r²SCAN run on Nb2FeB2 [No. 127], neutral B monovacancy, cell size N_atoms = 30 finished: largest displacement magnitude among host-lattice atoms = 0.067 Å
r²SCAN run on Ta4IrC2 [P21/m], neutral Ta vacancy (15-fold site), 28-atom cell finished: largest displacement magnitude among host-lattice atoms = 0.082 Å
PBEsol run on ErAgW2O8 [No. 12], neutral O monovacancy (site 1 of 5), cell size N_atoms = 24 finished: largest displacement magnitude among host-lattice atoms = 1.156 Å
r²SCAN run on Ti5NbC2N4 [No. 156], neutral Ti monovacancy (site 4 of 5), cell size N_atoms = 48 (remark: doubtful: the cells may differ in a second way, such as a distortion that only some of them made, so their differences needn't come from the stated change) finished: largest displacement magnitude among host-lattice atoms = 0.124 Å
r²SCAN run on Sr2IrGa2 [No. 12], neutral Ga self-interstitial, cell size N_atoms = 30 finished: largest displacement magnitude among host-lattice atoms = 0.511 Å
r²SCAN run on NbPt7 [No. 12], neutral H interstitial, cell size N_atoms = 32 finished: largest displacement magnitude among host-lattice atoms = 0.078 Å
r²SCAN run on ScGe2TaO8 [No. 119], neutral H interstitial, cell size N_atoms = 24 finished: largest displacement magnitude among host-lattice atoms = 0.665 Å
r²SCAN run on KLiZnTe2 [No. 119], neutral Li self-interstitial, cell size N_atoms = 25 finished: largest displacement magnitude among host-lattice atoms = 0.583 Å